Calculated properties

Task: estimate the r2SCAN+rVV10 result for a Pca2_1 HfO₂ (001) slab in vacuum (6 cation layers) (polar axis along c, 1×2 supercell (52 Å²) with 2 OH⁻ adsorbed on the positive surface and 2 H⁺ on the negative surface, 2 In substituting for Hf and 1 oxygen vacancy, dopants in the outermost cation layer of the positive polar surface) (remark: not checked against measurements; includes a lasting rearrangement of the host).
Answer: solution energy (taking up bixbyite In2O3 and giving off monoclinic HfO2) -0.018 eV per In